## Ba₆SrZr(BO₃)₆ (112̄0) [R3̄]
DFT-r2SCAN results
electron affinity at the semilocal level: -0.80 eV
semilocal ionization energy: 3.89 eV

## Na₂SiO₃ [Cmc2₁], neutral O-site vacancy
DFT-r2SCAN results
ΔM_tot per vacancy: 0.00 μB

## Mo₁₅S₁₉ (101̄0) [P6₃/m]
RPBE results
E_ads(H) from RPBE: 0.16 eV

## ZnNi₄O₅ [C2/m]
DFT-r2SCAN results
ρ: 6.89 g/cm3
energy above the convex hull of competing phases: 29 meV atom⁻¹
crystal binding energy relative to isolated atoms: 4.66 eV per atom